Simulation summary

Within PET-MAD-S 1.6 (machine-learned potential), monoclinic Ga2Se3 ((001) biaxial strain, ε = -1.5%) is found to have an elastic strain energy of 2.973 meV per atom and a mean in-plane normal stress in the tension-positive convention of -1.335 GPa. Hg6S2Se3Te (space group No. 156) ((0001)-plane biaxial strain: +2%, cell clamped out of plane) was studied in Stillinger-Weber (force field), where its elastic strain energy equals 8.071 meV per atom and its mean in-plane normal stress in the tension-positive convention equals 2.255 GPa. Within PET-OMat-S (machine-learned potential), Mn2Co2N (space group P4/mmm) (-2% biaxial strain in the (110) plane) is found to have an elastic strain energy of 8.935 meV per atom and a mean in-plane normal stress in the tension-positive convention of -6.985 GPa. chalcopyrite CdGeP2 ([100] axis strained uniaxially by +0.75%) was studied in GGA-PBEsol, where its elastic strain energy equals 0.256 meV per atom and its stress along the uniaxial loading direction (positive for tension) equals 0.529 GPa. KBiZr2O6 (space group Pmm2) (+3.6% uniaxial strain along [010]) was studied in MACE-MPA-0 (machine-learned potential), where its elastic strain energy equals 8.395 meV per atom and its stress along the uniaxial loading direction (positive for tension) equals 4.739 GPa. Within PBE+D3(BJ), LuOI (space group No. 129) ((001) biaxial strain, ε = +1%) is found to have an elastic strain energy of 2.061 meV per atom and a mean in-plane normal stress in the tension-positive convention of 1.558 GPa. SnO2 (space group No. 87) ([001] axis strained uniaxially by +0.8%) was studied in vdW-DF-cx, where its elastic strain energy equals 0.675 meV per atom and its stress along the uniaxial loading direction (positive for tension) equals 1.703 GPa. Zr2GaBi (space group No. 38) (under +3% shear between [001] and [010]) was studied in PET-MAD-S 1.6 (machine-learned potential), where its elastic strain energy equals 2.404 meV per atom and its τ equals 1.097 GPa.